Formula  Space group  Method  Result
C2H8Co2O8P2  P21/c  r2SCAN+rVV10  E_hull 43 meV per atom; cohesive energy per atom 4.57 eV/atom; ρ_calc 2.82 g/cm^3
C6H14MgN8O14  P-1  r2SCAN+rVV10  hole mass 2° off [110] 4.6 m_0; hole mass 16° off [1−10] 13 m_0
B2S2O9  C2  HSE06  calculated band-gap energy 9.10 eV
Cu2CaSiSe4  I-42m  r2SCAN  first-neighbor distance r(Si–Se) 2.28 Å; first-neighbor distance r(Cu–Se) 2.45 Å; first-neighbor distance r(Ca–Se) 2.87 Å